Computed values

[r²SCAN+rVV10] B2 HfRh (110): surface energy per unit area = 1.84 J/m^2